{"compound": "AuInSb2", "space_group": "P2/m", "method": "r2SCAN+rVV10", "states at Fermi level with spin-orbit coupling [per eV per atom]": 0.45}
{"compound": "MgIn12Bi3", "space_group": "P4/mmm", "method": "r²SCAN", "states at Fermi level with spin-orbit coupling [per eV per atom]": 0.46}
{"compound": "La6BiAs3Te2", "space_group": "C2/m", "method": "r2SCAN+rVV10", "states at Fermi level with spin-orbit coupling [per eV per atom]": 0.39}
{"compound": "Y6PtP2S3", "space_group": "C2/m", "method": "r²SCAN", "states at Fermi level with spin-orbit coupling [per eV per atom]": 0.50, "cohesive energy with spin-orbit coupling [eV/atom]": 5.75}
{"compound": "PtNb8Se20", "space_group": "C2/m", "method": "r2SCAN+rVV10", "states at Fermi level with spin-orbit coupling [per eV per atom]": 0.25}
{"compound": "VRu2Ir", "space_group": "P1", "method": "r²SCAN", "states at Fermi level with spin-orbit coupling [per eV per atom]": 0.66, "cohesive energy with spin-orbit coupling [eV/atom]": 6.12}
{"compound": "Sc4SnSbTe2", "space_group": "P2/m", "method": "r2SCAN+rVV10", "states at Fermi level with spin-orbit coupling [per eV per atom]": 0.30}
{"compound": "Ti12PtSn3", "space_group": "Pmmm", "method": "r²SCAN", "states at Fermi level with spin-orbit coupling [per eV per atom]": 0.76}
{"compound": "Ti2Mn2CoIrGe2", "space_group": "P-4m2", "method": "r²SCAN", "states at Fermi level with spin-orbit coupling [per eV per atom]": 0.02}
{"compound": "RuIrGa2", "space_group": "P4/mmm", "method": "r²SCAN", "states at Fermi level with spin-orbit coupling [per eV per atom]": 0.29}
{"compound": "Ni3Pt", "space_group": "C2/m", "method": "r²SCAN", "states at Fermi level with spin-orbit coupling [per eV per atom]": 0.78, "cohesive energy with spin-orbit coupling [eV/atom]": 4.77}
{"compound": "LaNi3PtB", "space_group": "P6/mmm", "method": "r²SCAN", "states at Fermi level with spin-orbit coupling [per eV per atom]": 0.41, "cohesive energy with spin-orbit coupling [eV/atom]": 5.37}
{"compound": "Ti5Ir4Zn", "space_group": "P4/mmm", "method": "r²SCAN", "states at Fermi level with spin-orbit coupling [per eV per atom]": 0.98, "cohesive energy with spin-orbit coupling [eV/atom]": 5.77}
{"compound": "SrPdPtP", "space_group": "Imm2", "method": "r²SCAN", "states at Fermi level with spin-orbit coupling [per eV per atom]": 0.33}
{"compound": "AlHf4N2S", "space_group": "P-6m2", "method": "r²SCAN", "states at Fermi level with spin-orbit coupling [per eV per atom]": 0.32, "cohesive energy with spin-orbit coupling [eV/atom]": 6.42}
{"compound": "Pd4InSn", "space_group": "C2/m", "method": "r²SCAN", "states at Fermi level with spin-orbit coupling [per eV per atom]": 0.38}
{"compound": "ZrCuGeSb", "space_group": "P4/nmm", "method": "r²SCAN", "states at Fermi level with spin-orbit coupling [per eV per atom]": 0.15}
{"compound": "Hf4SnSb7", "space_group": "Pm", "method": "r²SCAN", "states at Fermi level with spin-orbit coupling [per eV per atom]": 0.28}
{"compound": "Sr2Rh4Sn3Sb", "space_group": "P-4m2", "method": "r²SCAN", "states at Fermi level with spin-orbit coupling [per eV per atom]": 0.50}
{"compound": "La2MgIr2", "space_group": "C2/c", "method": "r²SCAN", "states at Fermi level with spin-orbit coupling [per eV per atom]": 0.39, "cohesive energy with spin-orbit coupling [eV/atom]": 5.10}
{"compound": "Pd2RhSn", "space_group": "P4/mmm", "method": "r²SCAN", "states at Fermi level with spin-orbit coupling [per eV per atom]": 0.99}
{"compound": "NpTe", "space_group": "Fm-3m", "method": "r2SCAN+rVV10", "states at Fermi level with spin-orbit coupling [per eV per atom]": 0.73}
{"compound": "Rh2PtZn8", "space_group": "Immm", "method": "r²SCAN", "states at Fermi level with spin-orbit coupling [per eV per atom]": 0.30, "cohesive energy with spin-orbit coupling [eV/atom]": 2.85}
{"compound": "HfRhGe", "space_group": "Pnma", "method": "r²SCAN", "states at Fermi level with spin-orbit coupling [per eV per atom]": 0.64}